DFT results

| crystal | symmetry | system | functional | net magnetic moment [μB per atom] |
|---|---|---|---|---|
| Mo4AlS8 | I-4m2 | (001) surface, 9.7 Å film | DFT-r2SCAN | 0.08 |